{"formula": "TaN", "sg": "P-6", "expt.": "TaN (phase not stated): bulk modulus 288 GPa", "xc": "r2SCAN", "bulk modulus [GPa]": 342}
{"formula": "Ti₄BeN₂", "sg": "Cmcm", "xc": "r2SCAN", "bulk modulus [GPa]": 196}
{"formula": "ScNi₅", "sg": "P6₃mc", "xc": "r2SCAN", "bulk modulus [GPa]": 172}
{"formula": "GdMoO5", "sg": "P21/c", "xc": "r2SCAN", "bulk modulus [GPa]": 72}
{"formula": "corundum-type Co₂O₃", "xc": "r2SCAN", "bulk modulus [GPa]": 282}
{"formula": "Co₂GeAs", "sg": "P6̄m2", "xc": "r2SCAN", "bulk modulus [GPa]": 153}
{"formula": "CoBe₄Al", "sg": "F4̄3m", "xc": "r2SCAN", "bulk modulus [GPa]": 161}
{"formula": "Li4Ga3AlGe4", "sg": "P-4m2", "xc": "r2SCAN", "bulk modulus [GPa]": 59}